Simulation summary

Q: What does MS1 give for the Ti2GaC(11-20) surface in #166 (6.1 Å film)?
A: The density of states within about 0.2 eV of the Fermi level is 0.738 states/eV per atom.

Q: What does HSE03 give for the Ti3Ag(100) surface in #129 (4.3 Å film) (remark: doubtful: the cell's symmetry or starting geometry may have kept it from a lower structure)?
A: The density of states within about 0.2 eV of the Fermi level is 0.840 states/eV per atom.

Task: estimate the HSE06 result for the Mg3Pd(11-20) surface in #194 (11.5 Å film) (remark: doubtful).
Answer: density of states within about 0.2 eV of the Fermi level 0.454 states/eV per atom

Task: estimate the HSE06 result for Y5AsSb4 in I4/mmm.
Answer: density of states within about 0.2 eV of the Fermi level 0.073 states/eV per atom

Q: What does rMS-RPBEl give for La2AgSn2 in #127?
A: The density of states within about 0.2 eV of the Fermi level is 0.607 states/eV per atom.

Task: estimate the MS1 result for the tetragonal cerium dicarbide(110) surface in #139 (13.1 Å film) (remark: doubtful: the average over energy may be far from the value at the Fermi level itself, and can even change the other way).
Answer: density of states within about 0.2 eV of the Fermi level 1.537 states/eV per atom

Task: estimate the r2SCAN+SOC result for the NbW2Mo3(100) surface in #65 (9.0 Å film).
Answer: density of states within about 0.2 eV of the Fermi level 0.671 states/eV per atom

Q: What does TM give for the AgAl3(100) surface in #129 (10.1 Å film)?
A: The density of states within about 0.2 eV of the Fermi level is 0.415 states/eV per atom.

Task: estimate the PBEsol result for the Sr2MnO3Cl(100) surface in #129 (9.6 Å film).
Answer: density of states within about 0.2 eV of the Fermi level 0.095 states/eV per atom, spin polarisation near the Fermi level 100 % and largest spin moment on one atom 3.323 μB

Task: estimate the r2SCAN result for the Sc2SbTe(11-20) surface in #166 (4.1 Å film).
Answer: density of states within about 0.2 eV of the Fermi level 0.853 states/eV per atom

Q: What does r2SCAN give for the ordered CoGe0.2Si0.8(110) surface in #83 (18.1 Å film)?
A: The density of states within about 0.2 eV of the Fermi level is 0.423 states/eV per atom.

Task: estimate the HSE06 result for a film with its surfaces parallel to the (110) planes of Sc2RuIr (about 9 Å thick, with Pt for the outermost Ir).
Answer: density of states within about 0.2 eV of the Fermi level 0.518 states/eV per atom

Task: estimate the PBEsol result for the NdCoSi3(100) surface in #107 (6.1 Å film).
Answer: density of states within about 0.2 eV of the Fermi level 1.322 states/eV per atom, spin polarisation near the Fermi level 63.76 % and largest spin moment on one atom 3.220 μB

Task: estimate the WC result for the (101) surface of rutile VO2 in P42/mnm (7.2 Å film).
Answer: density of states within about 0.2 eV of the Fermi level 0.254 states/eV per atom, spin polarisation near the Fermi level 95.72 % and largest spin moment on one atom 1.633 μB

Q: What does optB88-vdW give for an atomically thin sheet of VSn2Se6 in #148 (2 layers) (remark: doubtful: the cells may differ in a second way, such as a distortion that only some of them made, so their differences needn't come from the stated change)?
A: The density of states within about 0.2 eV of the Fermi level is 0.276 states/eV per atom.

Task: estimate the PBEsol result for the (001) surface of Ir5Rh4 in I4/mmm (7.6 Å film).
Answer: density of states within about 0.2 eV of the Fermi level 1.537 states/eV per atom

Q: What does PBEsol give for La3Cu in #123?
A: The density of states within about 0.2 eV of the Fermi level is 1.296 states/eV per atom, the mean Fermi velocity is 3.249 10⁵ m/s, the shear modulus (Hill average) is 21.39 GPa, the Young's modulus (Hill average) is 52.78 GPa, the elastic constant C11 is 69.39 GPa and the elastic constant C12 is 15.80 GPa.

Task: estimate the HISS result for the (110) surface of MoCo2Al in P4/mmm (5.7 Å film).
Answer: density of states within about 0.2 eV of the Fermi level 0.460 states/eV per atom

Q: What does r2SCAN+SOC give for the Ti2VMoC4(11-20) surface in #160 (7.5 Å film)?
A: The density of states within about 0.2 eV of the Fermi level is 0.391 states/eV per atom.

Task: estimate the PBEsol result for Ca4InSb in #123.
Answer: density of states within about 0.2 eV of the Fermi level 0.405 states/eV per atom, shear modulus (Hill average) 18.02 GPa, Young's modulus (Hill average) 45.28 GPa, elastic constant C11 52.03 GPa, elastic constant C12 25.75 GPa and elastic constant C13 15.54 GPa

Q: What does r2SCAN give for the Au4GeBi2(010) surface in #11 (9.2 Å film)?
A: The density of states within about 0.2 eV of the Fermi level is 0.373 states/eV per atom.

Q: What does HISS give for the Mo2AlC(11-20) surface in #160 (9.0 Å film)?
A: The density of states within about 0.2 eV of the Fermi level is 0.463 states/eV per atom.

Task: estimate the optB86b-vdW result for the (001) surface of Ba2AgO4 in I4/mmm (12.9 Å film).
Answer: density of states within about 0.2 eV of the Fermi level 0.332 states/eV per atom

Q: What does HSE12s give for the (001) surface of ZrTiSi in I4/mmm (22.0 Å film)?
A: The density of states within about 0.2 eV of the Fermi level is 0.810 states/eV per atom.

Task: estimate the MVS result for the Ti4AuC2Sb(11-20) surface in #187 (7.8 Å film).
Answer: density of states within about 0.2 eV of the Fermi level 0.566 states/eV per atom

Q: What does vdW-DF-cx give for the (11-20) surface of AlB2-type BaGa2 in P6/mmm (4.4 Å film) (remark: doubtful)?
A: The density of states within about 0.2 eV of the Fermi level is 0.473 states/eV per atom.

Q: What does r2SCAN give for the (10-10) surface of CoPtCu4 in P-3m1 (9.0 Å film)?
A: The density of states within about 0.2 eV of the Fermi level is 0.519 states/eV per atom, the spin polarisation near the Fermi level is -29.05 % and the largest spin moment on one atom is 2.018 μB.

Task: estimate the r2SCAN result for a (100) film of PdCu3 (about 7 Å thick).
Answer: density of states within about 0.2 eV of the Fermi level 0.325 states/eV per atom

Q: What does vdW-DF2 give for the Ti2WCu(110) surface in #123 (4.5 Å film)?
A: The density of states within about 0.2 eV of the Fermi level is 0.904 states/eV per atom.

Q: What does LDA give for the HfZrBiSb(11-20) surface in #164 (10.3 Å film)?
A: The density of states within about 0.2 eV of the Fermi level is 0.671 states/eV per atom.

Q: What does HSE06 give for the Ru4RhNi(11-20) surface in #156 (6.7 Å film)?
A: The density of states within about 0.2 eV of the Fermi level is 0.837 states/eV per atom.

Q: What does r2SCAN+rVV10 give for the (10-10) surface of V2ZnN in P63/mmc (5.0 Å film)?
A: The density of states within about 0.2 eV of the Fermi level is 0.817 states/eV per atom.